Task: estimate the MS0 result for Bi substituting for P in K2AuP (Cmcm) (1 in 8) (remark: doubtful: it includes the strain energy of another functional's geometry).
Answer: ΔE_sub 0.55 eV